Computed values

Within rSCAN, ZrCoPtZn [F4̄3m] is found to have a magnetic moment of 0.26 μB/atom.
Within LDA, TaTiCo₄Al₄ [Cmmm] is found to have a magnetic moment of 0.51 μB/atom.
PtCo₄Pd [P2/m] was studied in N12, where its magnetic moment equals 1.20 μB/atom.
Mg₃Mn₃Se₄Te₂ [P3m1] was studied in AM05+U+SOC (remark: not the ground state), where its magnetic moment equals 1.25 μB/atom.
Within HISS, Sc₂CoPd [P4/mmm] is found to have a magnetic moment of 0.17 μB/atom.
Y₆Co₄NiPd [I4/mmm] was studied in r2SCAN, where its magnetic moment equals 0.19 μB/atom.
Within vdW-DF2, MnFe [Cmmm] (remark: doubtful) is found to have a magnetic moment of 0.12 μB/atom.
Within r2SCAN, Hf₄V₂CN [P3̄m1] is found to have a magnetic moment of 0.47 μB/atom.
Within LDA, NbMoSeTe3 [P3m1] (+1.5% biaxial strain in the (0001) plane) is found to have a magnetic moment of 0.00 μB/atom.
PtCo₂Cu₃ [P6̄m2] was studied in rSCAN, where its magnetic moment equals 0.62 μB/atom.
Co₄CuAgAl₂ [Cmmm] (+1.5% biaxial strain in the (001) plane) was studied in r2SCAN, where its magnetic moment equals 0.78 μB/atom.
Fe₅Ga [Cmmm] (+1.6% biaxial strain in the (001) plane) was studied in r²SCAN+rVV10, where its magnetic moment equals 2.19 μB/atom.
CrPd2 [Fmmm] was studied in PBEsol+SOC, where its magnetic moment equals 0.00 μB/atom.
Mo₂CoPt₅ [Amm2] was studied in r2SCAN, where its magnetic moment equals 0.33 μB/atom.
Within rMS-RPBEl, MnCu [P4/mmm] is found to have a magnetic moment of 0.00 μB/atom.
Within PBEsol+SOC, CaLa₂CrO₆ [R3̄] is found to have a magnetic moment of 0.20 μB/atom.